| Compound | Space group | System | Functional | Remark | Formation energy E_f [eV] |
|---|---|---|---|---|---|
| TiFePt2 | P4/mmm | neutral Fe-on-Ti antisite, 32-atom cell, from the pure elements | PET-OMat-S (machine-learned potential) | - | 1.9 |
| ordered Hg₀.₅Zn₀.₅Se | P1, no. 1 | Zn_Hg× (site 1 of 2), 32-atom supercell, referenced to the pure elements | LDA | doubtful: it includes the strain energy of another functional's geometry | -0.7 |
| Zn₅CdS₆ | R3, no. 146 | Sᵢ×, 24-atom supercell, referenced to the pure elements | PET-OMat-S (machine-learned potential) | - | 1.7 |
| Hf3ZrS5Te3 | Pm | neutral Hf vacancy (4-fold site), 24-atom cell, from the pure elements | MACE-MPA-0+D3(BJ) (machine-learned potential) | - | 5.2 |
| Sr3YPt8 | Cm | neutral Pt vacancy (site 1 of 4), 36-atom cell, from the pure elements | HSE06 | doubtful: it includes the strain energy of another functional's geometry | 2.4 |
| FeCoPdNi | P4mm | neutral Pd vacancy, 32-atom cell, from the pure elements | vdW-DF2 | doubtful: it includes the strain energy of another functional's geometry | -0.5 |
| Mo₂W₄Ta₃ | P-3m1, no. 164 | Mo_Ta× (next to 1 Mo, 3 Ta and 4 W), 36-atom supercell, referenced to the pure elements | r²SCAN | - | -0.1 |
| SnGe₁₀Si | P3m1, no. 156 | Si_Sn×, 48-atom supercell, referenced to the pure elements | GGA-PBEsol | - | -0.2 |
| SnTi₄C₂Se | P-6m2, no. 187 | Vac_C×, 32-atom supercell, referenced to the pure elements | GGA-PBEsol | - | 3.0 |
| Al₃Pd₄Y | R-3m, no. 166 | Vac_Pd× (14-fold site), 32-atom supercell, referenced to the pure elements | HSE06 | doubtful: it includes the strain energy of another functional's geometry | 2.3 |
| TiV3 | Fm-3m | neutral V vacancy (next to 4 Ti and 4 V), 32-atom cell, V-rich | r²SCAN | - | 1.1 |
| CuTlF₃ | I4/mcm, no. 140 | Vac_F× (2-fold site), 30-atom supercell, referenced to the pure elements | HSE06 | doubtful: it includes the strain energy of another functional's geometry | 2.5 |
| ordered ScAs₀.₂₅Sb₀.₇₅ | Cmmm, no. 65 | Vac_Sc× (next to 2 As and 4 Sb), 32-atom supercell, referenced to the pure elements | HSE06 | doubtful: it includes the strain energy of another functional's geometry | 4.6 |
| GaZn₃Pt₄Sr₂ | P-4m2, no. 115 | Vac_Pt× (site 1 of 3), 30-atom supercell, referenced to the pure elements | r2SCAN-L | doubtful: it includes the strain energy of another functional's geometry | 1.4 |
| Ni₃Pt₂Fe₃ | Pmmm, no. 47 | Fe_Ni× (next to 4 Fe, 4 Ni and 4 Pt), 32-atom supercell, referenced to the pure elements | SevenNet-l3i5 (machine-learned potential) | - | -0.3 |
| Au₃Ba₂Ge | Pmm2, no. 25 | Ge_Au× (next to 1 Au and 2 Ge), 24-atom supercell, referenced to the pure elements | GGA-PBEsol | - | 0.2 |
| Nb₄Ta₃Zr | P4/mmm, no. 123 | Vac_Ta× (site 2 of 3), 32-atom supercell, referenced to the pure elements | r2SCAN+D3(BJ)-ATM+SOC | doubtful | 2.7 |
| SnCu₂Au₂Sb | I4mm, no. 107 | Vac_Au× (next to 1 Au, 4 Cu, 4 Sb and 1 Sn), 30-atom supercell, referenced to the pure elements | LDA | doubtful: it includes the strain energy of another functional's geometry | 1.1 |
| Bi₂MnGeS₆ | R3, no. 146 | Mn_Bi× (site 2 of 2), 30-atom supercell, referenced to the pure elements | PET-OMat-S (machine-learned potential) | not the ground state | 0.0 |
| In₄Pd₅Pt₄ | P-1, no. 2 | Vac_Pt× (site 1 of 2), 26-atom supercell, referenced to the pure elements | GGA-PBEsol | - | 1.1 |
| In₅CuS₄Se₄ | P-42m, no. 111 | S_Se×, 28-atom supercell, referenced to the pure elements | vdW-DF3-opt1 | - | -0.3 |
| In₂CuAgAu₂ | P-4m2, no. 115 | Cuᵢ×, 24-atom supercell, referenced to the pure elements | GGA-PBEsol | doubtful | -0.3 |
| FeCaSbO₅ | C2/c, no. 15 | Vac_Fe×, 32-atom supercell, referenced to the pure elements | r²SCAN | - | 7.8 |
| Mg3Y3PtCuAl | P3 | neutral Y vacancy, 27-atom cell, from the pure elements | PET-OMat-S (machine-learned potential) | - | 2.7 |